(0001) face of ruthenium with 25% of its hcp hollows filled by oxygen in a 2×2 superstructure, surface Ru atom (bonded to 9 Ru, and to Cl of the adsorbate; 1.2 Å below the adsorbate-free surface's top heavy atom; one of 2 alike) beside intact adsorbed MoCl5, adsorption density 0.99 nm⁻² by r2SCAN+rVV10 (remark: at best metastable, as a reacted form is lower) -> minimum bond distance r$_{min}$(Ru–Ru) 2.59 Å, longest Ru–Ru bond 2.73 Å, length of the Ru-Cl bond to the adsorbed species 2.43 Å